Simulation summary

At the r2SCAN level, SmAl2Sn2 intermetallic in P-3m1 shows an energy of formation of -0.28 eV per atom.
At the HSE06 level, Be3(SO4)2Cl2 in I-4 shows a volume of 13.9 Å³ per atom.